DFT results

- A15 Nb3Si, r2SCAN-relaxed structure: LAK + Boltzmann transport with a constant mean free path (remark: the same calculation in r2SCAN missed its lab check; the lattice has imaginary phonons at 295 K in one or more functionals) normal Hall coefficient at 295 K (low field, negative for n-type conduction) 1.61 ×10⁻¹⁰ m³/C
- LaRhIn2 (space group Cmcm), r2SCAN structure, axes a < c < b: PBEsol + Boltzmann transport with a constant mean free path (remark: the same calculation in r2SCAN missed its lab check) ordinary RH (B ∥ a, B → 0, 295 K) -2.27 ×10⁻¹⁰ m³/C, ordinary Hall coefficient for B ∥ b and ωcτ ≪ 1 at 295 K (RH < 0 for electrons) 4.61 ×10⁻¹⁰ m³/C, initial slope dρ_H/dB of the ordinary Hall resistivity at 295 K for B ∥ c (negative if electron-like) 2.50 ×10⁻¹⁰ m³/C, directionally averaged low-field Hall coefficient R0 at T = 295 K 1.62 ×10⁻¹⁰ m³/C
- YRh4B4 (space group P42/nmc), r2SCAN structure: HSE06 + Boltzmann transport with a constant mean free path (remark: the same calculation in r2SCAN missed its lab check) ordinary RH (B ∥ a, B → 0, 295 K) -0.393 ×10⁻¹⁰ m³/C, initial slope dρ_H/dB of the ordinary Hall resistivity at 295 K for B ∥ c (negative if electron-like) -3.82 ×10⁻¹⁰ m³/C, directionally averaged low-field Hall coefficient R0 at T = 295 K -1.54 ×10⁻¹⁰ m³/C
- antiperovskite Y3TlC, r2SCAN-relaxed structure: PBEsol + Boltzmann transport with a constant relaxation time (remark: the same calculation in r2SCAN missed its lab check on Hall coefficients for a constant mean free path; its Fermi surface is small, so slight doping could change this greatly) normal Hall coefficient at 295 K (low field, negative for n-type conduction) -468 ×10⁻¹⁰ m³/C
- β1-Cu3Al, r2SCAN-relaxed structure: LAK + Boltzmann transport with a constant mean free path (remark: the same calculation in r2SCAN missed its lab check; the lattice has imaginary phonons at 295 K in one or more functionals) normal Hall coefficient at 295 K (low field, negative for n-type conduction) 0.508 ×10⁻¹⁰ m³/C
- Sr-Au compound Sr7Au3 (space group P63mc), r2SCAN-relaxed structure: r2SCAN + Boltzmann transport with a constant relaxation time (remark: this method missed its lab check on Hall coefficients for a constant mean free path) ordinary RH (B ∥ a, B → 0, 295 K) -2.69 ×10⁻¹⁰ m³/C, initial slope dρ_H/dB of the ordinary Hall resistivity at 295 K for B ∥ c (negative if electron-like) 22.5 ×10⁻¹⁰ m³/C, directionally averaged low-field Hall coefficient R0 at T = 295 K 5.69 ×10⁻¹⁰ m³/C
- Ca-Pt-Ga compound CaPtGa (space group Pnma), r2SCAN cell and atomic positions, with c > a > b: PBEsol + Boltzmann transport with a constant mean free path (remark: the same calculation in r2SCAN missed its lab check; the mean Hall coefficient's sign depends on the scattering that is assumed; so anisotropic that a polycrystal's value can lie far from the mean) ordinary RH (B ∥ a, B → 0, 295 K) 1.42 ×10⁻¹⁰ m³/C, ordinary Hall coefficient for B ∥ b and ωcτ ≪ 1 at 295 K (RH < 0 for electrons) -2.43 ×10⁻¹⁰ m³/C, initial slope dρ_H/dB of the ordinary Hall resistivity at 295 K for B ∥ c (negative if electron-like) 0.710 ×10⁻¹⁰ m³/C, directionally averaged low-field Hall coefficient R0 at T = 295 K -0.099 ×10⁻¹⁰ m³/C
- barium copper phosphide (BaCu8P4) (space group I4/m), r2SCAN-relaxed structure: PBEsol + Boltzmann transport with a constant relaxation time (remark: the same calculation in r2SCAN missed its lab check on Hall coefficients for a constant mean free path; so anisotropic that a polycrystal's value can lie far from the mean) ordinary RH (B ∥ a, B → 0, 295 K) 3.19 ×10⁻¹⁰ m³/C, initial slope dρ_H/dB of the ordinary Hall resistivity at 295 K for B ∥ c (negative if electron-like) 7.44 ×10⁻¹⁰ m³/C, directionally averaged low-field Hall coefficient R0 at T = 295 K 4.61 ×10⁻¹⁰ m³/C
- barium magnesium silicide (Ba2Mg3Si4) (space group C2/m), r2SCAN cell and atomic positions, with c > a > b: PBEsol + Boltzmann transport with a constant mean free path (remark: the same calculation in r2SCAN missed its lab check; a component's sign depends on the scattering that is assumed) directionally averaged low-field Hall coefficient R0 at T = 295 K 4.77 ×10⁻¹⁰ m³/C
- CoPdP (space group P4/nmm), r2SCAN structure: r2SCAN + Boltzmann transport with a constant relaxation time (remark: this method missed its lab check on Hall coefficients for a constant mean free path; the mean Hall coefficient's sign depends on the scattering that is assumed) ordinary RH (B ∥ a, B → 0, 295 K) 6.79 ×10⁻¹⁰ m³/C, initial slope dρ_H/dB of the ordinary Hall resistivity at 295 K for B ∥ c (negative if electron-like) -2.63 ×10⁻¹⁰ m³/C, directionally averaged low-field Hall coefficient R0 at T = 295 K 3.65 ×10⁻¹⁰ m³/C
- barium silver arsenide (BaAg2As2) (space group I4/mmm), r2SCAN-relaxed structure: LAK + Boltzmann transport with a constant mean free path (remark: the same calculation in r2SCAN missed its lab check; the mean Hall coefficient's sign depends on the scattering that is assumed) ordinary RH (B ∥ a, B → 0, 295 K) -8.46 ×10⁻¹⁰ m³/C, initial slope dρ_H/dB of the ordinary Hall resistivity at 295 K for B ∥ c (negative if electron-like) -6.63 ×10⁻¹⁰ m³/C, directionally averaged low-field Hall coefficient R0 at T = 295 K -7.85 ×10⁻¹⁰ m³/C
- niobium platinum silicide (NbPtSi) (space group Pnma), r2SCAN cell and atomic positions, with c > a > b: r2SCAN + spin-orbit coupling + Boltzmann transport with a constant relaxation time (remark: the same calculation in r2SCAN missed its lab check on Hall coefficients for a constant mean free path) ordinary RH (B ∥ a, B → 0, 295 K) -0.853 ×10⁻¹⁰ m³/C, ordinary Hall coefficient for B ∥ b and ωcτ ≪ 1 at 295 K (RH < 0 for electrons) -5.56 ×10⁻¹⁰ m³/C, initial slope dρ_H/dB of the ordinary Hall resistivity at 295 K for B ∥ c (negative if electron-like) 5.39 ×10⁻¹⁰ m³/C, directionally averaged low-field Hall coefficient R0 at T = 295 K -0.341 ×10⁻¹⁰ m³/C
- Pt2Al (space group Pmma), r2SCAN structure, axes b < c < a: HSE06 + Boltzmann transport with a constant mean free path (remark: the same calculation in r2SCAN missed its lab check; the mean Hall coefficient's sign depends on the scattering that is assumed) ordinary RH (B ∥ a, B → 0, 295 K) 1.54 ×10⁻¹⁰ m³/C, ordinary Hall coefficient for B ∥ b and ωcτ ≪ 1 at 295 K (RH < 0 for electrons) 4.04 ×10⁻¹⁰ m³/C, initial slope dρ_H/dB of the ordinary Hall resistivity at 295 K for B ∥ c (negative if electron-like) 16.6 ×10⁻¹⁰ m³/C, directionally averaged low-field Hall coefficient R0 at T = 295 K 7.40 ×10⁻¹⁰ m³/C
- zeta′-Au5Sn, r2SCAN-relaxed structure: LAK + Boltzmann transport with a constant mean free path (remark: the same calculation in r2SCAN missed its lab check; the mean Hall coefficient's sign depends on the scattering that is assumed) ordinary RH (B ∥ a, B → 0, 295 K) -0.086 ×10⁻¹⁰ m³/C, initial slope dρ_H/dB of the ordinary Hall resistivity at 295 K for B ∥ c (negative if electron-like) -0.042 ×10⁻¹⁰ m³/C, directionally averaged low-field Hall coefficient R0 at T = 295 K -0.071 ×10⁻¹⁰ m³/C
- B2 NiAl: RPBE + Boltzmann transport with electron-phonon scattering (remark: the same calculation in r2SCAN missed its lab check on Hall coefficients for a constant mean free path) normal Hall coefficient at 295 K (low field, negative for n-type conduction) 0.341 ×10⁻¹⁰ m³/C, phonon-limited Hall mobility μH at 295 K 5.7 cm2/V·s
- La-Ni-Sn compound LaNi2Sn2 (space group P4/nmm), r2SCAN-relaxed structure: r2SCAN + spin-orbit coupling + Boltzmann transport with a constant relaxation time (remark: the same calculation in r2SCAN missed its lab check on Hall coefficients for a constant mean free path) ordinary RH (B ∥ a, B → 0, 295 K) 2.92 ×10⁻¹⁰ m³/C, initial slope dρ_H/dB of the ordinary Hall resistivity at 295 K for B ∥ c (negative if electron-like) -1.24 ×10⁻¹⁰ m³/C, directionally averaged low-field Hall coefficient R0 at T = 295 K 1.53 ×10⁻¹⁰ m³/C